First-principles data

| crystal | space group | case | theory | remark | result | measured |
|---|---|---|---|---|---|---|
| RuRh3Ni2 | No. 12 | - | GGA-PBEsol | - | unit-cell parameter a 4.558 Å; unit cell dimension b 7.834 Å; c 4.492 Å; crystallographic density Dx 11.61 g/cm³; mean nearest-neighbour distance 2.575 Å; lattice parameter β (conventional cell) 109.9 deg | - |
| Zr3SnS8 | P-3m1 | sheet, 1 layer | WC | - | density of states within about 0.2 eV of the Fermi energy 0.069 states/eV per atom | - |
| MoAsF | No. 160 | - | PET-MAD-S 1.6+D3(BJ) (machine-learned potential) | without LO-TO splitting | highest-frequency Γ mode without LO–TO splitting 468 1/cm | - |
| ScZnAlO4(11-20) | No. 160 | film 6.4 angstroms in thickness | LDA | - | electron affinity χ 3.17 eV | - |
| LiGaO2(001) | No. 92 | film 6.4 angstroms in thickness | GGA-PBEsol | - | specific surface energy 1.43 J/m² | - |
| MgZn2O3(11-20) | No. 156 | film 8.0 angstroms in thickness | PET-OMAD-S (machine-learned potential) | - | specific surface energy 1.17 J/m² | - |
| Hg4ZnTe5 | I-4m2 | - | GGA-PBE | - | minimum optical phonon frequency ω_min at the Γ point (imaginary modes negative) 19.21 1/cm | - |
| Al2SiO5(001) | No. 63 | film 13.6 angstroms in thickness | MACE-MPA-0 (machine-learned potential) | - | specific surface energy 1.48 J/m² | - |
| hexagonal NiS(11-20) | - | film 3.4 angstroms in thickness | GGA-PBE | - | specific surface energy 0.22 J/m² | - |
| Ge5C | Imm2 | (100) surface, 7.6 Å film | GGA-PBE | - | mean nearest-neighbour distance 2.137 Å; slab thickness between the outermost nuclei 6.482 Å; separation of the closest pair of atoms 1.908 Å | - |
| GeSiO4(110) | No. 20 | film 5.0 angstroms in thickness | HSE06@PBE | - | calculated E_gap 6.26 eV | - |
| Fe3Si | No. 225 | - | LDA | - | net spin moment 1.15 Bohr magnetons per atom | saturation moment per atom = 1.27 μB (D0_3, 6.5 K, bulk, prepared at 800 C) |
| CoCuSi4 | No. 166 | - | GGA-PBE | - | density of states within about 0.2 eV of the Fermi energy 0.269 states/eV per atom | - |
| SnBiSbTe4 | - | neutral vacancy on the tellurium sublattice (next to 3 Sb and 3 Sn) in a sheet, vs. pure elements, 28 atoms/cell | PET-OMAD-S+D3(BJ) (machine-learned potential) | - | E_form 1.77 eV | - |
| Zn6S5Se | P3m1 | neutral S vacancy (site 5 of 5), 36-atom cell | GGA-PBE | - | average displacement of first-nearest-neighbor atoms away from the defect site -0.233 Å; largest host-atom relaxation distance 0.534 Å | - |
| VReSe3S | - | two-dimensional structure | GGA-PBE | - | heat of formation -0.64 eV per atom | - |